At the GGA-PBEsol level, arsenic at the phosphorus position ($\mathrm{As_{P}}$) (site 1 of 2) in Al$_3$P$_2$Sb (P3m1) (substituted fraction x = 1/18) shows a substitution energy E$_{sub}$ of 0.19 eV.
At the LDA level, a neutral vacancy on the gallium sublattice ($\mathrm{V_{Ga}}$) (9-fold site) in CaNiGa$_6$ (P4/mmm) (vs. pure elements, 32 atoms/cell) (remark: doubtful: it includes the strain energy of another functional's geometry) shows a defect formation energy of 1.35 eV.
According to PET-OMAD-S (machine-learned potential), Ca$_2$Y$_4$HfTiP$_8$ (C2/m) has a S-wave velocity of the polycrystalline material of 3.567 km s⁻¹ and a Debye temperature derived from elastic moduli of 428.6 K.
According to HSE, a neutral In vacancy in Nb3In (P4/mmm) (32-atom cell) has a near-Fermi-level density of states (DOS, window half-width ≈ 0.4 eV) of 0.498 states/eV per atom.
At the GGA-PBEsol level, the (010) surface of Ti2TaAl3 (Cmmm) (5.9 Å film) shows a work function φ of 4.10 eV.
At the vdW-DF-C09 level, Ti$_8$FeCo$_3$In$_4$ (P1) shows a near-Fermi-level density of states (DOS, window half-width ≈ 0.4 eV) of 0.880 states/eV per atom.
At the HSE level, BaCoTe2O8 (C2/m) shows a shortest nearest-neighbor distance of 1.801 Å.
According to LAK, carbon at the phosphorus position ($\mathrm{C_{P}}$) in HfRh$_6$SiP$_3$ (P$\bar{6}$) (16.7% C doping) has a near-Fermi-level density of states (DOS, window half-width ≈ 0.4 eV) of 0.420 states/eV per atom.
At the GGA-PBEsol level, K$_2$InGaTe$_4$ (I$\bar{4}$) shows a ΔE$_f$ of -0.62 eV/atom.
According to vdW-DF3-opt1, sulfur at the arsenic position ($\mathrm{S_{As}}$) (next to 2 Cu and 2 Ge) in CuGe$_2$As$_3$ (Cm) (substituted fraction x = 1/15) (remark: doubtful: it includes the strain energy of another functional's geometry) has a substitution energy E$_{sub}$ of -0.42 eV.
At the GGA-PBEsol level, MgIn2Se2Te2 (C2) shows a G$_{Hill}$ of 13.78 GPa, a Hill Young's modulus E$_H$ of 35.32 GPa, a Poisson's ratio ν$_H$ in the Hill approximation of 0.282, a speed of sound (longitudinal, polycrystalline) of 2.995 km s⁻¹, a S-wave velocity of the polycrystalline material of 1.651 km s⁻¹ and a Debye temperature derived from elastic moduli of 173.8 K.
At the r²SCAN level, cadmium at the hafnium position ($\mathrm{Cd_{Hf}}$) in rock salt HfN (6.25% Cd doping) shows a lattice parameter a of 4.540 Å, an average of the 6 shortest interatomic distances from the doping site of 2.331 Å and a ΔV$_{atom}$/V$_{atom}$ of 0.966 %.